{"formula": "MnFeTi2O6", "sg": "P1", "xc": "r2SCAN+U", "distance to the next valence band of its spin [eV]": 0.39}